First-principles data

Nb2VCN2 [P3m1], neutral vanadium monovacancy (next to 3 C and 3 N), 48-atom host supercell / HSE06 hybrid DFT / density of states within about 0.4 eV of the Fermi level 0.285 states/eV per atom
Cd3HgAs8 [C222] / DFT (PBEsol) / density of states within about 0.4 eV of the Fermi level 0.104 states/eV per atom / energy of mixing from CdAs2 and HgAs2 in the I4122 structure 3.137 meV/atom
Co3Ni5 [Pmm2] / r2SCAN+rVV10 / density of states within about 0.4 eV of the Fermi level 1.040 states/eV per atom / spin polarisation near the Fermi level -74.07 % / largest spin moment on one atom 1.988 μB
Hf2Zr3C2N3 [Cm], neutral N monovacancy (site 2 of 3), 30-atom host supercell / r2SCAN+SOC / density of states within about 0.4 eV of the Fermi level 0.262 states/eV per atom
Sc4Zn3Si [R-3m] / optB88-vdW / density of states within about 0.4 eV of the Fermi level 0.697 states/eV per atom
Ta3TiC3Si [Cm], neutral Ta monovacancy (site 3 of 3), 24-atom host supercell / DFT-LDA / density of states within about 0.4 eV of the Fermi level 0.323 states/eV per atom
Y3Sb2Se [P-3m1] / HSE06 hybrid DFT / density of states within about 0.4 eV of the Fermi level 0.257 states/eV per atom
YCoSn [Pnma] / DFT (PBEsol) / density of states within about 0.4 eV of the Fermi level 0.767 states/eV per atom